formula	symmetry	system	theory	remark	relative energy ΔE with respect to the most favorable terrace site [eV]
Cu	Fm-3m	adsorbed atomic Cl on the (111) surface, unreconstructed, with the A step (close-packed, with a square microfacet), on the vicinal (557) surface with terraces 12.4 Å wide, one Cl per 7.6 Å of step, with Cl at the step, bonded to 2 Cu of the step's edge and 1 Cu of the terrace	r2SCAN+rVV10 on rescaled PBEsol geometries	not checked against measurements	-0.28
Ni	Fm-3m, No. 225	O atom adsorption on the (111) surface, unreconstructed, with the A step (close-packed, with a square microfacet), on the vicinal (557) surface with terraces 12.0 Å wide, one O per 7.3 Å of step, with O at the step, in an hcp hollow, bonded to 2 Ni of the step's edge and 1 Ni of the terrace	RPBE on rescaled PBEsol geometries	not checked against measurements	-0.17
Mo	Im-3m, No. 229	C atom adsorption on the (110) surface, unreconstructed, with the step along [1-11], on the vicinal (5 4 -1) surface with terraces 11.5 Å wide, one C per 8.1 Å of step, with C at the step, bonded to 2 Mo of the step's edge and 2 Mo of the terrace	RPBE on rescaled PBEsol geometries	not checked against measurements	0.08
Ag	Fm-3m, No. 225	Cl atom adsorption on the (111) surface, unreconstructed, with the A step (close-packed, with a square microfacet), on the vicinal (557) surface with terraces 14.1 Å wide, one Cl per 8.6 Å of step, with Cl at the step, bonded to 2 Ag of the step's edge	RPBE on rescaled PBEsol geometries	not checked against measurements	-0.20
Ru	P63/mmc	adsorbed atomic N on the (0001) surface, unreconstructed, with the B step (close-packed, with a triangular microfacet), on the vicinal (01-19) surface with terraces 10.5 Å wide on average, between A and B steps in turn, one N per 8.1 Å of step, with N at the step, in an hcp hollow, bonded to 1 Ru of the step's edge and 2 Ru of the terrace	r2SCAN+rVV10 on rescaled PBEsol geometries	not checked against measurements	0.34